Calculated properties

Formula & Space group & Theory & Remark & Result \\
\hline
C$_{12}$H$_{12}$BiCl$_{3}$N$_{2}$ & P-1, No. 2 & r²SCAN+rVV10 & - & electrons per atom (filled shells, N 2p) 3.6; band centre from the valence band top (filled shells, N 2p) -4.34 eV; electrons per atom (filled shells, H 1s) 0.7; band centre from the valence band top (filled shells, H 1s) -5.35 eV; electrons per atom (filled shells, C 2p) 2.9; band centre from the valence band top (filled shells, C 2p) -4.64 eV \\
C$_{2}$Hf$_{3}$In$_{2}$Ti & P3m1, No. 156 & r²SCAN & - & unscreened plasma energy of free electrons 3.97 eV; least unscreened plasma energy over polarisations 1.85 eV; lowest plasmon 15.03 eV; sunlight absorbed by an opaque piece 48 %; daylight through a 10 nm film 25 %; width of hyperbolic range 0.00 eV \\
Tl2RhF5 & C2/c & r²SCAN shifted to the HSE06 gap & - & refractive index at 589 nm (perpendicular to the bc plane) 1.90; refractive index at 589 nm (along b) 1.93; refractive index at 589 nm (along c) 2.03 \\
Ag$_{4}$F$_{6}$Mg & P4/mnc, No. 128 & r²SCAN & - & distance to the next valence band 0.00 eV \\
FeNi$_{4}$Y & P-6m2, No. 187 & r²SCAN & - & volume 13.7 Å³ per atom \\
Y2AgSn & P21/m & r²SCAN & - & computed band gap with spin-orbit coupling 0.00 eV \\
Bi$_{2}$Pd$_{6}$Te & Immm, No. 71 & r²SCAN & - & absorption of a small sphere in water (400 to 700 nm) 17 μm²/μm³; absorption of a small sphere in water (700 to 1350 nm) 7.2 μm²/μm³ \\
Al$_{5}$Fe$_{6}$Mo & Immm, No. 71 & r²SCAN & - & elastic constant (C44) 105 GPa; elastic constant (C55) 23.2 GPa; elastic constant (C66) 105 GPa \\
S$_{4}$Y$_{2}$Zn & Fd-3m, No. 227 & r²SCAN & - & electron density of states mass 0.27 m_e; effective density of conduction states at 300 K 3.5e+18 per cm³; distance to the next conduction band 1.35 eV; hole mass 1.0 m_e; hole density of states mass 2.3 m_e; effective density of valence states at 300 K 8.9e+19 per cm³ \\
InPd$_{7}$ & Fm-3m, No. 225 & r²SCAN & metallic, and in good metals electrons carry most of the heat & electronic thermal conductivity by Wiedemann Franz at 300 K 46 W/(m K); bulk over shear modulus 3.86; longitudinal sound speed 4.49 km/s; transverse sound speed 1.97 km/s; mean sound speed 2.23 km/s; Debye temperature 266 K; minimum lattice thermal conductivity 0.76 W/(m K) \\
NbMo14Al & Cmmm & r²SCAN & - & states at the Fermi level 0.63 per eV per atom \\
FeIrNiZn & I-4m2, No. 119 & r²SCAN & metallic, and in good metals electrons carry most of the heat & bulk over shear modulus 3.26; longitudinal sound speed 4.90 km/s; transverse sound speed 2.29 km/s; mean sound speed 2.57 km/s; Debye temperature 329 K; minimum lattice thermal conductivity 0.97 W/(m K) \\
At$_{2}$Sr & P-3m1, No. 164 & HSE & - & computed band gap 3.71 eV \\
NpOS & P4/nmm, No. 129 & r²SCAN & - & electrons per atom (filled shells, S 3p) 4.4; band centre from the Fermi level (filled shells, S 3p) -2.41 eV \\
Au$_{3}$CaCu & I4mm, No. 107 & r²SCAN & - & unscreened plasma energy of free electrons 4.84 eV; least unscreened plasma energy over polarisations 4.40 eV; plasmonic quality −ε1/ε2 at 633 nm 0.52; sunlight absorbed by an opaque piece 35 %; daylight through a 10 nm film 38 %; width of hyperbolic range 0.00 eV \\
CsSn2VBr8 & P-1 & r²SCAN+U+rVV10 & - & formation energy -1.12 eV per atom \\